a-Ga₂O₃, reaction Ga-O + H2 → Ga-H + H-O of one molecule with one Ga-O bond, for one 1.79 Å Ga–O bond chosen for its low-energy transition state, attacked Ga coordinated by 4 O, leaving O by 2 Ga, Ga–O–Ga angle 103° by r2SCAN+rVV10 (remark: barely checked against measurements; a learned potential made the glass; other bonds change too; probably about 0.2 eV too low, to judge by coupled cluster on molecules; the search is unsure in glasses with a metal; reducing the cations instead may be far more favourable; includes a lasting rearrangement of the glass) -> E(TS) − E(free molecule) − E(empty glass) 0.39 eV
low-density non-crystalline SiO₂, reaction Si-O + H2 → Si-H + H-O of one molecule with one Si-O bond, for one representative 1.61 Å Si–O bond, attacked Si coordinated by 4 O, leaving O by 2 Si, Si–O–Si angle 125° by PBE0-D3(BJ) on r2SCAN+rVV10 geometries (remark: barely checked against measurements; the glass is a bond-switching model; probably about 0.2 eV too low, to judge by coupled cluster on molecules; leaves out any barrier to the bond's final parting) -> E(TS) − E(free molecule) − E(empty glass) 2.55 eV, barrier to reaction from the molecule's energetically most favourable state beside the bond 2.61 eV